DFT results

zinc-blende gallium(III) phosphide (F4̄3m), Si-for-Ga substitution next to a P monovacancy (SiGa–VP), charge +1, spin 1/2, about Cs symmetry, nucleus: Ga with 3 P at 2.38 to 2.44 Å, 3.65 Å from the atom with the most spin, mean of 2 alike
functional: HSE
remark: this charge is never the stable one; the isotropic part lacks core polarization
gallium-69 contact hyperfine constant: 387 MHz
b(⁶⁹Ga) (axial hf term, A∥ = a + 2b): 16.8 MHz

amorphous InGaZnO_x (In/Ga/Zn molar ratio 2/3/1), In atom (bonded to 6 O; 2.58 Å from the defect) at interstitial H (charge -1; as a hydroxyl; nearest metals Ga at 2.4 Å, Ga at 2.5 Å, In at 2.6 Å, Ga at 2.8 Å and In at 3.2 Å)
functional: LAK on r2SCAN geometries
remark: such values missed their lab check, which had only other elements; a learned potential made the glass; the structure isn't a minimum in HSE06; metals trap two of the electrons, and in HSE06 such forms are almost never as stable as charge +1
nuclear quadrupole interaction constant C_Q(¹¹⁵In): 129 MHz

gas-phase dissociative electron attachment e⁻ + Si(OMe)3(Me-amd) → Si(OMe)3⁻ + Me-amd, Me-amd: N,N'-dimethylacetamidinato
functional: PBE0-D3(BJ)//ωB97X-D3(BJ)
remark: not checked against measurements
thermochemical onset at 0 K: 2.89 eV

additional tungsten atom in the amorphous Si₄O₅N₂ matrix, q = +1, average of the lowest-energy sites of the cells
functional: r²SCAN
remark: this method missed its lab check; a learned potential made the glass
nearest-neighbour distance from W: 1.97 Å

V_N–O complex near the Si₃N₄/polar GaN interface, 1.4 Å into amorphous Si₃N₄ from interface 2 (N face, (0001̄), of GaN)
functional: HSE
remark: one site in one model; not checked against measurements
energy change upon passivation, with atoms supplied by or released as O₂ molecules and the Fermi energy at the center of the GaN bandgap (negative when exothermic): -4.80 eV
passivation reaction energy (negative if exothermic) from H2O, releasing H2 (Fermi level at mid-gap of GaN): -2.19 eV

zinc-blende gallium(III) arsenide, Be-for-Ga substitution next to an As monovacancy (BeGa–VAs), charge -1, spin 1/2, about Cs symmetry, nucleus: Ga with 4 As at 2.45 to 2.46 Å, 4.14 Å from the atom with the most spin
functional: HSE
remark: this charge is never the stable one
atomic spin population (Voronoi partitioning): 0.025 electrons
atomic s spin population ρs (PAW sphere): 0.008 electrons
p contribution to the site's PAW-sphere spin magnetisation: 0.011 electrons
d-orbital spin population in the atom's PAW sphere: 0.003 electrons

tetragonal hafnium orthosilicate (I4₁/amd), Al-for-Si substitution next to a N-for-O substitution (AlSi–NO), charge +3, spin 1/2, about C1 symmetry, nucleus: Si with 4 O at 1.62 to 1.64 Å, 3.02 Å from the atom with the most spin
functional: HSE
remark: the isotropic part lacks core polarization
eigenvalue of A(²⁹Si) closest to zero: 0.44 MHz
²⁹Si principal hyperfine coupling constant (intermediate in magnitude): 0.48 MHz
²⁹Si principal hyperfine coupling constant of largest magnitude: -0.98 MHz

reaction Ru(dmbd)(CO)3* → Ru(dmbd)(CO)2* + CO* on Ru(10-15), dmbd: 2,3-dimethylbutadiene
functional: harmonic transition-state theory on optB88-vdW//rev-vdW-DF2
remark: the same calculation in rev-vdW-DF2 missed its lab check on barriers; an earlier saddle may be higher; it probably has a faster way to split
decadic logarithm of the forward rate coefficient in s⁻¹ at 200 °C: 11.7
decadic logarithm of the forward rate coefficient in s⁻¹ at 300 °C: 11.7
decadic logarithm of the forward rate coefficient in s⁻¹ at 400 °C: 11.8